Calculations on Zn2YLaAs2O2 [P4mm, #99] (1 + 1 superlattice) with SevenNet-l3i5 (machine-learned potential) yield an atomic volume of 19 Å^3/atom.
Calculations on Cu2Ir2RuAgNb2 [Pmmm, #47] (1 + 1 superlattice) with r2SCAN meta-GGA yield a crystallographic density D_x of 12.85 g/cm³, a nearest-neighbor distance averaged over all atoms of 2.669 Å, a lattice parameter a of 3.675 Å, a unit cell dimension b of 4.101 Å, a c-axis lattice parameter of 7.772 Å and a Ru–neighbour distance averaged over the 12 closest atoms of 2.749 Å.
Calculations on InNb [R-3m, #166] with PBEsol+DMFT yield a largest paramagnetic-state d-shell local moment at long times of 0.147 μB, a max. instantaneous d moment of 1.762 μB and a quasiparticle mass renormalization of 1.127.
With r2SCAN meta-GGA, we obtain for MoWPt4Pd4 [P2/m] (1 + 1 superlattice) a crystallographic density D_x of 16.39 g/cm³, a nearest-neighbor distance averaged over all atoms of 2.718 Å, a lattice parameter a of 6.174 Å, a unit cell dimension b of 3.887 Å, a c-axis lattice parameter of 6.273 Å and a lattice angle β of the conventional cell of 90.71 degrees.
With SevenNet-l3i5 (machine-learned potential), we obtain for Pd4Ag2AlGa [Pmmm] (1 + 1 superlattice) a VRH shear modulus G of 33.51 GPa, an E_VRH of 93.20 GPa, a ν_VRH of 0.391, a speed of sound (longitudinal, polycrystalline) of 4.399 km/s, a transverse wave speed c_T in a polycrystalline solid of 1.863 km/s and a Debye temperature Θ_D from the average sound velocity of 249.5 K.
With WC, we obtain for PbNi2La [Pmma, #51] a density of states within about 0.4 eV of the Fermi energy of 0.768 states/eV per atom.
With DFT (PBEsol), we obtain for pyrite PdSe2 a theoretical band-gap energy of 0.0 eV. Experimentally, PdSe2 (distorted pyrite-type orthorhombic, Pbca) has a band gap of 0.4 eV.
Calculations on Ni2C [P63/mmc] with HSE06 hybrid DFT yield a theoretical band-gap energy of 0.0 eV.
With DFT (PBEsol), we obtain for SrFeCoP2 [I-4m2] an atomic volume of 16 Å^3/atom.
With DFT (PBEsol), we obtain for HfTiCr4 [F-43m] (1 + 1 superlattice) an enthalpy of formation of -0.1 eV/atom.
Calculations on AlNiCoZrY [Pmm2, #25] (1 + 1 superlattice) with r2SCAN meta-GGA yield an atomic volume of 17 Å^3/atom.
With r²SCAN+D3(BJ), we obtain for TiHfBr3Cl3 [P31m, #157] (1 + 1 superlattice) (remark: doubtful: the k-mesh, or the interpolation on it, may be too coarse) a degree of spin polarisation around E_F of 68.84 % and a largest on-site spin moment of 0.602 μB.
Calculations on Sn2Ni2La2SiGe [Amm2, #38] (1 + 1 superlattice) with revTPSS (remark: doubtful: it includes the strain energy of another functional's geometry) yield an enthalpy of formation of -0.8 eV/atom.
With OFR2, we obtain for TiMoMgC [P63mc] a density of states within about 0.4 eV of the Fermi energy of 0.645 states/eV per atom.
Calculations on BaSrCa4SeTe5 [Cm] (1 + 1 superlattice) with r2SCAN meta-GGA yield an atomic volume of 34 Å^3/atom.
Calculations on GaAlCuAgSe2Te2 [P2, #3] (2 + 2 superlattice) with r2SCAN meta-GGA yield a m_h* (harmonic average over directions) of 0.289 m₀.
Calculations on AlCo4Mn2Ge [P4/nmm, #129] (2 + 2 superlattice) with PET-OMat-S (machine-learned potential) yield an enthalpy of formation of -0.3 eV/atom.
Calculations on Pt2RhRuFe2 [P4mm, #99] (2 + 2 superlattice) with PET-OMat-S (machine-learned potential) yield an atomic volume of 13 Å^3/atom.
Calculations on GaAlPdLa [C2/m, #12] (2 + 2 superlattice) with DFT (PBEsol) yield an enthalpy of formation of -0.8 eV/atom.
With r2SCAN meta-GGA, we obtain for Fe4MnCoPt2 [P-6m2] (1 + 1 superlattice) (remark: doubtful) an atomic volume of 13 Å^3/atom.
With PBEsol+U, we obtain for Co2LaBC [I4mm, #107] a density of states within about 0.4 eV of the Fermi energy of 0.431 states/eV per atom.
Calculations on Rb2Pt3Se2S2 [Fmm2] (1 + 1 superlattice) with DFT (PBEsol) yield a theoretical band-gap energy of 1.1 eV.
With PBEsol+DMFT, we obtain for ZrTiTaVN2 [Pmm2] (1 + 1 superlattice) a largest paramagnetic-state d-shell local moment at long times of 0.211 μB, a max. instantaneous d moment of 1.830 μB and a quasiparticle mass renormalization of 1.188.
With SOGGA11-X, we obtain for CuHg2BSe2S2 [C2] (1 + 1 superlattice) (remark: doubtful: the result may have an error that comes from the set-up or the analysis) an absorption edge at α = 10 μm⁻¹ of 2.816 eV.